Compound & System & Theory & Remark & Result \\
\hline
O interstitial at the coincidence-site-lattice interface between Al$_{3}$Sc(111) and Ta-terminated TaN(0001) with the WC structure & most favourable interstitial site, a single solute atom per 0.87 nm², 1:4 in-plane cell ratio, misoriented by 0°, TaN strained -1.6%/-1.6% & DFT-r2SCAN & not checked against measurements; an idealized interface, with no sites tried inside the TaN & segregation energy from an interstitial site in bulk Al3Sc (negative if bound) -0.21 eV \\
interstitial O at the metastable form of the coincidence interface of Al3Sc(111) with N-terminated wurtzite AlN(000-1) & A = 1.16 nm² per solute, coincidence lattice of 4:13 surface meshes, azimuthal rotation 13.9°, AlN strained by 3.2% and 3.2% & DFT-PBEsol & not checked against measurements; an idealized interface, with no sites tried inside the AlN; the clean interface may be only metastable & segregation energy from an interstitial site in bulk Al3Sc (negative if bound) (most stable site) -2.00 eV \\
interstitial F at the Σ11 (113)[1-10] symmetric tilt grain boundary in L12 Al3Sc & solute coverage of one atom per 1.11 nm² & RPBE & not checked against measurements & segregation energy from an interstitial site in bulk Al3Sc (negative if bound) (most stable site) -1.18 eV \\
interstitial H at the coincidence interface of Al3Sc(111) with two sheets of graphene & one solute in every 0.87 nm², 3:16 surface cells coincident, 30° twist, graphene lattice strained by 1.8% and 1.8% & r²SCAN+rVV10 & not checked against measurements; an idealized interface, with no sites tried inside the graphene & segregation energy from an interstitial site in bulk Al3Sc (negative if bound) (most stable site) -1.22 eV \\
interstitial N at the coincidence interface of Al3Sc(111) with Ti(0001) & most stable interstitial site, one solute atom per 0.87 nm², matched at 1:4 surface cells, rotated by 0°, Ti strained by -1.6% and -1.6% & DFT-r2SCAN & not checked against measurements; an idealized interface, with no sites tried inside the Ti & segregation energy from an interstitial site in bulk Al3Sc (negative if bound) -1.70 eV \\
interstitial N at the coincidence interface of Al3Sc(111) with Si-terminated 3C-SiC(111) & most favourable interstitial site, a single solute atom per 1.16 nm², 4:13 in-plane cell ratio, misoriented by 13.9°, SiC strained 4.1%/4.1% & DFT-r2SCAN & not checked against measurements; an idealized interface, with no sites tried inside the SiC & segregation energy from an interstitial site in bulk Al3Sc (negative if bound) -1.86 eV \\
interstitial N at the Al$_{3}$Sc(111)/Ti-terminated TiN(111) coincidence interface & A = 0.87 nm² per solute, coincidence lattice of 1:4 surface meshes, azimuthal rotation 0°, TiN strained by -3.4% and -3.4% & DFT-r2SCAN & not checked against measurements; an idealized interface, with no sites tried inside the TiN & segregation energy from an interstitial site in bulk Al3Sc (negative if bound) (most stable site) -1.05 eV \\
interstitial H at the coincidence interface of Al3Sc(111) with O-terminated α-quartz SiO2(0001) & one solute atom per 0.87 nm², matched at 3:4 surface cells, rotated by 30°, SiO2 strained by 1.7% and 1.7% & DFT-PBEsol & not checked against measurements; an idealized interface, with no sites tried inside the SiO2; the partner has distorted; a lower structure may exist & segregation energy from an interstitial site in bulk Al3Sc (negative if bound) (most stable site) -1.08 eV \\